Calculated properties

[DFT (PBEsol)] rhombohedral YCoH6 (yttrium cobalt hydride) in R-3m: bulk modulus B = 88 GPa
[hybrid DFT (HSE06)] orthorhombic In3AlSbN3 in Pmm2: bulk modulus B = 107 GPa
[MACE-MPA-0 (machine-learned potential)] trigonal Ta3MoZn2C2 (tantalum molybdenum zinc carbide) in P3m1: bulk modulus B = 184 GPa
[DFT (PBEsol)] tetragonal FeCo2Sb (iron cobalt antimonide) in I4/mmm: bulk modulus B = 181 GPa
[MACE-MPA-0 (machine-learned potential)] tetragonal LaPt2Cu2 intermetallic in P4/mmm: bulk modulus B = 104 GPa
[DFT (PBEsol)] Zn2GeSiN4 in I-42m: bulk modulus B = 201 GPa
[hybrid DFT (HSE06)] trigonal MnBi2O6 (manganese bismuth oxide) in P-31m (remark: not the ground state; doubtful): bulk modulus B = 109 GPa
[DFT (PBEsol)] tetragonal ZnCoB (zinc cobalt boride) in P4/nmm: bulk modulus B = 189 GPa
[PET-OMat-S (machine-learned potential)] TiNi6Cd in P4/mmm: bulk modulus B = 165 GPa
[PET-OMAD-S (machine-learned potential)] cubic Hf2C (hafnium carbide) in Fd-3m: bulk modulus B = 135 GPa
[DFT (PBEsol)] FrCs3Cl4 in Cmmm: bulk modulus B = 15 GPa
[MACE-MPA-0 (machine-learned potential)] tetragonal Na2SrMgBi2 intermetallic in P-4m2: bulk modulus B = 20 GPa